Computed values

monoclinic Ga2O3 (100)/tetragonal AlInP2 (100) [zincblende (110)] was studied in r²SCAN+rVV10, where its work of separation equals 0.76 J/m², its shortest distance across equals 1.84 Å and its interface dipole equals -0.61 eV.

cubic LaAlO3 (110)/cubic Sr3BiN (110) was studied in r²SCAN+rVV10, where its work of separation equals 0.79 J/m², its shortest distance across equals 2.51 Å and its interface dipole equals 1.53 eV.

orthorhombic ZnAs (001)/tetragonal Zr3GeO8 (101) was studied in r²SCAN+rVV10, where its work of separation equals 0.92 J/m², its shortest distance across equals 1.95 Å and its interface dipole equals 1.01 eV.

Within r²SCAN+rVV10, cubic Pd (100)/orthorhombic ZrSi2 (021) is found to have a work of separation of 4.26 J/m², a shortest distance across of 2.21 Å and a contact potential of 0.31 eV.